ordered KTa$_{0.5}$Nb$_{0.5}$O$_3$ (Cm), Ti$_{\mathrm{Nb}}$, 1 out of 4; PET-OMat-S+D3(BJ) (machine-learned potential); substitution energy 0.28 eV